Calculated properties

r2SCAN gives orthorhombic LiInBr4 [Cmmm, #65] an electron effective mass of 0.33 mₑ.

PBE predicts that monoclinic Cs3GaP2 [C2/c, #15] has an electron effective mass of 0.33 mₑ.

PBEsol gives In2Ga2AlP5 [R3m] (-2.4% biaxial strain in the (0001) plane) (remark: doubtful) an electron effective mass of 0.11 mₑ.

PBEsol predicts that orthorhombic W2MoO9 [Cmmm, #65] (+1.2% uniaxial deformation along [010]) (remark: doubtful: the gap is so narrow that the bands may be inverted) has an electron effective mass of 0.22 mₑ.